DFT results

At the PBEsol+DMFT level, CaCuO2 [Cmmm] (at 4 GPa) shows a largest lasting moment of a d shell in the paramagnet of 0.773 μB and a largest instantaneous moment of a d shell of 0.913 μB.
At the PBEsol+DMFT level, CaNi₂Al [P4/mmm, tetragonal] shows a largest lasting moment of a d shell in the paramagnet of 0.050 μB, a largest instantaneous moment of a d shell of 0.905 μB and a mass enhancement of the quasiparticles of 1.167.
At the PBEsol+DMFT level, Zr₂FeCo [P4/mmm, tetragonal] shows a largest lasting moment of a d shell in the paramagnet of 0.464 μB, a largest instantaneous moment of a d shell of 1.740 μB and a mass enhancement of the quasiparticles of 1.634.
At the PBEsol+DMFT level, TiTaNiGe5 [P4/mmm] shows a largest lasting moment of a d shell in the paramagnet of 0.123 μB, a largest instantaneous moment of a d shell of 1.646 μB and a mass enhancement of the quasiparticles of 1.123.